Simulation summary

compound	space group	functional	net magnetic moment [μB per atom]
K2WS4	Pnma	HSE06+D3	0.00